Calculated properties

| Compound | Symmetry | System | Method | Seebeck coefficient at 900 K and a carrier concentration of 1e+18 cm⁻³ [μV K⁻¹] | Seebeck coefficient at 900 K and a carrier concentration of 1e+19 cm⁻³ [μV K⁻¹] | Seebeck coefficient at 900 K and a carrier concentration of 1e+20 cm⁻³ [μV K⁻¹] | Seebeck coefficient at 900 K and a carrier concentration of 1e+21 cm⁻³ [μV K⁻¹] |
|---|---|---|---|---|---|---|---|
| Sn3GeTe4 | R3m | free holes | HSE06 + SOC | 121 | 234 | 215 | 89 |